4H-SiC, Y_C, 4H crystal with 1E20 cm-3 defects of charge +3, Y shifted off the k-type C site as in a vacancy-interstitial complex, carrier-phonon scattering omitted, orientation-averaged; r2SCAN + T-matrix and Boltzmann transport (remark: this method missed its lab check on dopants that give free carriers; the defect's scattering is probably a little low); κph at 300 K for a 20 nm phonon-boundary scattering length 19.4 W m-1 K-1; κph at 300 K for a 100 nm phonon-boundary scattering length 33.7 W m-1 K-1; κph at 300 K for a 1000 nm phonon-boundary scattering length 52.5 W m-1 K-1